{"formula": "sulvanite Cu3VS4", "sg": "P-43m", "xc": "PET-MAD-S 1.6 (machine-learned potential)", "formation energy [eV per atom]": -0.74}
{"formula": "RuYO₃", "sg": "Pnma, #62", "xc": "SevenNet-0 (machine-learned potential)", "bulk modulus [GPa]": 161}
{"formula": "NbTi₂CrN₄", "sg": "C2/m, #12", "xc": "BLYP", "average DOS within approximately ±0.2 eV of the Fermi level [states/eV per atom]": 0.590, "spin polarization ratio near the Fermi energy [%]": 12.57, "maximum local spin moment [μ_B]": 1.448}
{"formula": "Ge₂SnSiO₈", "sg": "Pmmm, #47", "xc": "r2SCAN meta-GGA", "polycrystalline transverse sound velocity [km/s]": 4.817, "ΘD (elastic) [K]": 749.0}
{"formula": "GaNiCo₂", "sg": "P4/mmm, #123", "xc": "RPA@PBEsol", "remark": "doubtful: it includes the strain energy of another functional's geometry", "formation energy [eV per atom]": -0.16}
{"formula": "Rb₄Te₃Se", "sg": "Pm, #6", "case": "biaxially strained by +3% in the (001) plane, cell otherwise fixed", "xc": "HSE06 hybrid DFT", "average distance from each atom to its closest neighbor [Å]": 3.174, "minimum distance from Rb to its nearest neighbors [Å]": 3.498, "maximum distance from Rb to its first-shell neighbors [Å]": 4.521}
{"formula": "NiCo₇Al₂", "sg": "P3m1, #156", "case": "at 20 GPa", "xc": "PBEsol+DMFT", "largest screened d-shell local moment in the paramagnetic phase [μ_B]": 0.684, "maximum instantaneous local moment of a d shell [μ_B]": 1.576, "mass enhancement factor": 1.799}
{"formula": "RuTa₂Ge₂", "sg": "P4/mbm, #127", "case": "lattice fixed to that of Hf₂RuGe₂", "xc": "r2SCAN meta-GGA", "C33 [GPa]": 209.2, "C44 [GPa]": 74.87, "Voigt-Reuss-Hill Poisson ratio ν_VRH": 0.275, "vL (polycrystal) [km/s]": 4.609, "polycrystalline transverse sound velocity [km/s]": 2.569, "ΘD (elastic) [K]": 331.2}
{"formula": "CH2N4", "sg": "P1", "xc": "HSE12s", "calculated bandgap [eV]": 6.58}
{"formula": "Ag3Sn2Sb", "sg": "P4/mmm", "xc": "PET-OMat-S (machine-learned potential)", "Hill shear modulus [GPa]": 6.81, "Hill Young's modulus EH [GPa]": 19.67, "C11 [GPa]": 76.70, "C12 [GPa]": 54.76, "C13 [GPa]": 50.97, "C33 [GPa]": 67.70}
{"formula": "HfNb₂O₆", "sg": "C2/c, #15", "xc": "r2SCAN meta-GGA", "formation energy [eV per atom]": -3.07}
{"formula": "Sc3VO6", "sg": "R3", "xc": "MS-B86bl", "average DOS within approximately ±0.2 eV of the Fermi level [states/eV per atom]": 0.640, "spin polarization ratio near the Fermi energy [%]": 100, "maximum local spin moment [μ_B]": 1.826}
{"formula": "BaZnSi", "sg": "P63/mmc", "xc": "HSE12", "average DOS within approximately ±0.2 eV of the Fermi level [states/eV per atom]": 0.106}
{"formula": "AlIrU", "sg": "P6̄2m, #189", "xc": "HISS", "calculated bandgap [eV]": 0.00}
{"formula": "Ba4SbTe2Br", "sg": "I4/mmm", "xc": "HSE06 hybrid DFT", "V/N [Å^3/atom]": 43.1}
{"formula": "Cu₂BeGeS₄", "sg": "Ama2, #40", "xc": "B3PW91", "median photon energy of the optical transitions [eV]": 6.963}
{"formula": "SrO", "sg": "P63/mmc", "case": "-2% biaxial strain in the (11-20) plane", "xc": "DFT-LDA", "directionally averaged hole effective mass (harmonic mean) [mₑ]": 0.754, "strain-induced change in total energy [meV per atom]": 8.599, "mean in-plane stress (negative in compression) [GPa]": -4.203}
{"formula": "AuNb₈", "sg": "I4/mmm, #139", "xc": "HSE06 hybrid DFT", "calculated bandgap [eV]": 0.00}
{"formula": "Cr₂Nb₂WN₅", "sg": "Imm2, #44", "xc": "GGA-PBEsol", "magnetic moment [Bohr magnetons per atom]": 0.45}
{"formula": "VIrSi", "sg": "P-62m", "xc": "PBEsol+DMFT", "largest screened d-shell local moment in the paramagnetic phase [μ_B]": 1.143, "maximum instantaneous local moment of a d shell [μ_B]": 2.150, "mass enhancement factor": 2.086}
{"formula": "Sn₄Cu₂La₃", "sg": "C2/m, #12", "case": "(100)-plane biaxial strain: +2%", "xc": "HISS", "calculated bandgap [eV]": 0.00}
{"formula": "LiNa₃S₄", "sg": "Amm2, #38", "xc": "GGA-PBEsol", "directionally averaged hole effective mass (harmonic mean) [mₑ]": 2.299}
{"formula": "Ga₂SiO₅", "sg": "Cmcm, #63", "xc": "r2SCAN meta-GGA", "directionally averaged hole effective mass (harmonic mean) [mₑ]": 1.495, "median photon energy of the optical transitions [eV]": 12.02}
{"formula": "In4AlNSb4", "sg": "R3m", "xc": "r2SCAN meta-GGA", "V/N [Å^3/atom]": 29.8}
{"formula": "InRh₂Np₂", "sg": "P4/mbm, #127", "xc": "GGA-PBEsol", "average DOS within approximately ±0.2 eV of the Fermi level [states/eV per atom]": 2.610, "spin polarization ratio near the Fermi energy [%]": 74.98, "maximum local spin moment [μ_B]": 3.119}
{"formula": "r-BN", "sg": "R3m, #160", "xc": "non-SCC DFTB+LJ (tight binding)", "directionally averaged hole effective mass (harmonic mean) [mₑ]": 0.956}
{"formula": "AlIrNbLi", "sg": "P4₂/mmc, #131", "xc": "GGA-PBEsol", "V/N [Å^3/atom]": 14.5}
{"formula": "LaCo", "sg": "P63/mmc", "case": "-0.5% biaxial strain in the (0001) plane", "xc": "GGA-PBEsol", "V/N [Å^3/atom]": 21.4}
{"formula": "NiSn₂F₆", "sg": "P3̄, #147", "case": "FM", "xc": "rVV10", "bulk modulus [GPa]": 43}
{"formula": "Co₂UGe₂", "sg": "I4/mmm, #139", "xc": "HSE06 hybrid DFT", "remark": "doubtful", "formation energy [eV per atom]": -0.50}
{"formula": "SnLi₂F₆", "sg": "P321, #150", "xc": "r2SCAN meta-GGA", "effective mass of electrons [mₑ]": 0.78}
{"formula": "In₄C₃", "sg": "R3̄m, #166", "case": "uniaxially strained by +1.5% along [112̄0]", "xc": "GGA-PBEsol", "V/N [Å^3/atom]": 16.8}